Calculated properties

α-quartz SiO2 (P3221), C on O's site next to interstitial K, charge 0, C1 symmetry, atom: the defect's C, with 3 Si as neighbours; DFT (r2SCAN); largest wavenumber from the one-atom partial Hessian (rest of the lattice frozen): 910 cm^-1; ν̃_E (intermediate-stiffness axis, all other atoms fixed): 820 cm^-1; Einstein wavenumber along the softest principal axis (all other atoms fixed): 445 cm^-1
Mg3CdTe4 (P-43m), Sr on Cd's site, an ordered alloy; hybrid DFT (HSE06) (remark: this charge state isn't settled); shortest Sr–Te separation, defect charge 0: 3.12 Å; Δr(Sr) from the lattice site, q = 0: 0.01 Å
amorphous Ga-Zn oxide (Ga:Zn = 1:1), O atom (bonded to 2 Ga and 1 Zn; 3.32 Å from the defect) at an O vacancy (charge 0; the missing O was bonded to 1 Ga and 3 Zn; nearest metals Zn at 1.5 Å, Ga at 1.7 Å, Zn at 1.8 Å, Zn at 2.5 Å and Ga at 3.3 Å); HSE06 on r²SCAN geometries (remark: such values missed their lab check; a learned potential made the glass; the sign means little, as η is near 1); ¹⁷O NMR quadrupolar coupling parameter C_Q: -4.79 MHz
reaction Al(C2H5)2(acac)* → Al(C2H5)(acac)* + C2H5* on Al/Sc-terminated Al3Sc(111), acac: acetylacetonate; harmonic transition-state theory on r²SCAN+rVV10//rev-vdW-DF2 (remark: the same calculation in rev-vdW-DF2 missed its lab check on barriers); log10 kf(200 °C) in s⁻¹: 1.0; log10 kf(300 °C) in s⁻¹: 3.1; log10 kf(400 °C) in s⁻¹: 4.6; log10 of the reverse rate constant in s⁻¹ at 300 °C, per site at unit coverages: 0.9; log10 of the reactive sticking coefficient at 300 °C: -3.3
Al/Rh-terminated RhAl(110) with adsorbed cyclo-CH2CH2CH2CH2CH; RPBE//rev-vdW-DF2 (remark: the same calculation in rev-vdW-DF2 missed its lab check); energy of formation from CH4(g) and H2(g): 5.44 eV
clean Ru(0001) surface, reaction Ru(EtCp)2 → C14H17Ru* + H* (by C-H scission; Ru(EtCp)2 = bis(ethylcyclopentadienyl)ruthenium) at a full inhibitor layer of chlorotrimethylsilane (bound by SiMe3Cl → SiC3H8Cl* + ½ H2; 1.9 per nm²), 1.57 nm² cell; optB88-vdW//r²SCAN+rVV10 (remark: not checked against measurements; other bonds change too; the inhibitors move aside, over an unknown barrier); ΔEr for forming the adsorbed products from the non-interacting reactants: -1.59 eV
an extra K atom in amorphous ZrO2, Fermi level at mid-gap; DFT (r2SCAN) (remark: not checked against measurements; a learned potential made the glass); lowest-energy charge state: 1 e
Rh (Fm-3m), B atoms dispersed at random in the lattice interstices, 2.9 per 100 lattice sites; DFT (PBEsol); Fermi-level DOS per atom: 1.2 states/(eV atom)